formula & case & functional & remark & E$_B$(Zn 2p3/2) (adsorbate-free surface E$_{vac}$ = 0, calibrated to one experimental line) [eV] \\
\hline
amorphous InGaZnO$_4$ with a surface OH density of 6.9 nm⁻² & surface Zn atom (bonded to 3 O, and to S of the adsorbate; 3.3 Å below the adsorbate-free surface's top heavy atom) beside reacted H2S (split into SH (on Zn) and H (on O)), areal coverage of 0.86 per square nanometer & r²SCAN ΔSCF on r²SCAN+rVV10 geometries & its lab check passed, but had no case like this; one small patch, and a learned potential made the glass; the surface is metastable, as it has a lower form; its calibration, in a metal, may not carry over; other products may be lower & 1025.92 \\
hydroxylated wurtzite ZnO(0001), with 5.6 bridging OH per nm² & Zn atom (in C2H5O3Zn; bonded to O, and to 2 O of the surface) of the adsorbed product of the step O-ZnEt* + O3 → O-Zn(OOOEt)* (earlier: ZnEt2 binds at O-H and loses Et as C2H6), coverage 0.92 per nm² & r²SCAN ΔSCF on r²SCAN+rVV10 geometries & its lab check passed, but had no case like this; the slab has an unscreened polarization field; the slab's own field lowers the top's lines by roughly 0.2 eV against the substrate's; its calibration, in a metal, may not carry over; the product may have lower forms & 1024.96 \\